Calculated properties

Si(100)-(2×1):H,OH with one of each on every dimer and all OH along the same edge of the row, surface Si atom (bonded to H and 2 Si, and to C of the adsorbate; 1.4 Å below the adsorbate-free surface's top heavy atom) beside reacted acetic acid (inserted into a surface Si-Si bond), surface coverage 0.85 nm⁻²; HSE06 ΔSCF on r2SCAN+rVV10 geometries (remark: other products may be lower); core-level Si 2p3/2 binding energy (from the vacuum level of the adsorbate-free surface, calibrated to one measured line): 104.13 eV; core-level Si 2p3/2 binding-energy shift (relative to the substrate's own line): 0.44 eV